Computed values

* decomposition Al(N(CH3)2)2(EtCp)(a) → Al(N(CH3)2)2(a) + EtCp(a) on the (10-11) facet of Ni2Al3, Al-terminated: RPBE//rev-vdW-DF2 (remark: this method puts whole depositions too far uphill; an adsorbate's ring lies on the surface, and has nearly left its metal) energy of reaction with all species adsorbed separately -0.57 eV
* La2Hf2O7 glass, reaction La-O + HCl → La-Cl + H-O of one molecule with one La-O bond, at a representative 2.55 Å La–O bond, with the attacked La coordinated by 8 O, and the leaving O by 1 Hf and 3 La at 101°, 111° and 115° to that bond: r2SCAN+rVV10 (remark: this method missed its lab check on reaction energies; a learned potential made the glass; other bonds change too; the search is unsure in glasses with a metal; the molecule falls apart with no barrier; the attacked bond doesn't fully break; includes a lasting rearrangement of the glass) reaction energy ΔE referenced to the isolated molecule and the bare glass, negative if favorable -0.32 eV
* reaction HI* → H* + I* on Rh(111) precovered with 2.5 Me-amd per nm², 1.57 nm² cell, Me-amd: N,N'-dimethylacetamidinate: r2SCAN+rVV10//rev-vdW-DF2 (remark: not checked against measurements; the slab's lower magnetic state isn't used) energy of reaction with all species adsorbed separately -2.28 eV
* surface reaction SiFI(a) → SiF(a) + I(a) on the Si termination of HfSi(210) (unit cell axes b < c < a): RPBE//rev-vdW-DF2 (remark: not checked against measurements) energy of reaction with all species adsorbed separately 0.06 eV